crystal	case	theory	remark	¹⁷O quadrupole coupling constant (C_Q) [MHz]	ηQ
amorphous InGaZnO4 cooled from the melt at 270 K/ps	O atom (bonded to 1 In, 1 Ga and 1 Zn at 1.82 to 2.21 Å), defect-free quenched configuration #6	r2SCAN	such values missed their lab check; a learned potential made the glass	5.50	0.17